crystal & system & theory & remark & vertical emission energy for recombination of a valence band hole with the defect in charge state -1 [eV] & E_abs for hole photoemission to the valence band from q = 0 (vertical) [eV] \\
\hline
baddeleyite-type HfO2 & B interstitial defect, M_tot = 1 μ_B at q = 0, M_tot = 0 μ_B at q = -1 & DD-r²SCAN & one charge is never the lowest (negative U); the host also self-traps holes; such values missed their lab check & 3.71 & 6.54 \\